Simulation summary

Task: estimate the r2SCAN result for N hopping between interstitial positions in TiAl (titanium monoaluminide) (P4/mmm) (highest saddle point for diffusion in the (001) plane, N coordinated by 2 Al and 2 Ti) (remark: run without spin, though r2SCAN would give the crystal moments).
Answer: vibrational quantum of N for the lower of two modes orthogonal to the reaction coordinate (rigid host) 51 meV and higher N vibrational frequency ħω normal to the jump path in a rigid host lattice 85 meV